With r²SCAN, we obtain for MgCu₆Al₂ [C2/c] an electrons per atom (filled shells, Cu 3d) of 9.8, a band centre from the Fermi level (filled shells, Cu 3d) of -3.63 eV, an electrons per atom (filled shells, Al 3p) of 2.8 and a band centre from the Fermi level (filled shells, Al 3p) of -4.19 eV.
Calculations on DyTmAg₂Te₄ [Cmm2] with HSE06 (remark: 4f levels left out) yield a calculated band gap of 1.4 eV.